Computed values

amorphous InGaZnO4 of low density (5.53 g/cm³), O atom (bonded to 1 In, 1 Ga and 1 Zn at 1.89 to 2.04 Å), defect-free, quenched sample 7 by r²SCAN with semicore states (remark: such values missed their lab check; a learned potential made the glass) => ¹⁷O quadrupole coupling C_Q (eQV_zz/h) 4.28 MHz